Crystal & Symmetry & Case & Functional & Remark & Result \\
\hline
a-InGaZnO4 (low density, 4.75 g/cc) & - & O atom (bonded to 2 Ga and 1 Zn; 2.94 Å from the defect) at an O vacancy holding two H (charge 0; as two H on metals; the missing O was bonded to 1 In, 1 Ga and 1 Zn; nearest metals Ga at 2.0 Å, Zn at 2.2 Å, In at 2.2 Å, Ga at 3.0 Å and Zn at 3.7 Å) & r²SCAN & not checked against measurements; a learned potential made the glass; with the core hole its sign may differ & initial-state ΔBE(O 1s) vs. the O mean in the defect-free film 0.19 eV; ΔEB(O 1s, initial state) with respect to the same site in the defect-free cell -0.05 eV \\
the reaction CNH* → NH* + C* on Si-terminated MnP-type RhSi(011) (axes b < a < c) & - & - & RPBE//rev-vdW-DF2 & the barrier may be too low, as DFT didn't follow the whole path & activation barrier relative to the adsorbed reactant 2.39 eV \\
a-SiO2 (4.1 OH/nm²) & - & surface O atom (bonded to Si, and to Si of the adsorbate; 0.4 Å below the adsorbate-free surface's top heavy atom) beside the adsorbed product of the step O-H* + SiMe3(NEt2) → O-SiMe2(NEt2)* + CH4, coverage 0.69 per nm² & PBEsol ΔSCF on r²SCAN+rVV10 geometries & its lab check passed, but had no case like this; one small patch, and a learned potential made the glass; the surface is metastable, as it has a lower form; the product may have lower forms & oxygen 1s ionisation energy referred to the adsorbate-free surface's vacuum level after calibration against a single measured line 537.72 eV; O 1s binding energy shift relative to the substrate peak -0.44 eV \\
Si(110):H with one Si–H bond per top-layer atom & - & reaction Si-H* + BuSH → Si-SBu* + H2 (BuSH = butanethiol), 1.25 nm² cell & rev-vdW-DF2//r²SCAN+rVV10 & not checked against measurements & reaction energy before product desorption, relative to the separated reactants -0.78 eV; ΔE_rxn (separated reactants → separated products) -0.73 eV; gaseous product desorption energy 0.05 eV \\
gallium nitride (GaN) & - & vacancy on the N sublattice, net spin 0 μB at charge +3 and 1 μB at charge +2 & HISS + one-dimensional multiphonon theory with HSE06 coupling & one charge is never the lowest (negative U); other routes probably dominate; the repulsion is overstated; depends on where the coupling is taken; such values missed their lab check badly, and real capture can be far faster & direct multiphonon hole capture cross-section at room temperature, charge state +2 2.8e-21 cm² \\
amorphous phase of In-Ga-Zn-O with 1:1:4 cation stoichiometry & - & O atom (bonded to 1 Ga and 2 Zn at 1.81 to 1.95 Å), defect-free, quenched sample 4 & HSE06 on r²SCAN geometries & such values missed their lab check; a learned potential made the glass & NQCC C_Q for ¹⁷O 5.41 MHz \\
monoclinic hafnium oxide & P21/c, No. 14 & Lu incorporated on the Hf sublattice, net spin 2 μB at charge +1 and 1 μB at charge 0 & HISS & the same atoms are lower as another defect & ΔQ in the one-dimensional configuration coordinate diagram (+1/0) 3.37 amu^½ Å; max. atomic displacement, +1/0 0.17 angstrom \\
clean Mo(110) surface & - & adsorbed product of the step NMe2* → MeN=CH2* + H* (earlier: NMe2 is adsorbed alone), coverage 0.89 per nm² & r²SCAN on r²SCAN+rVV10 geometries & the product may have lower forms & work function (WF) of the surface with the adsorbed species 4.10 eV \\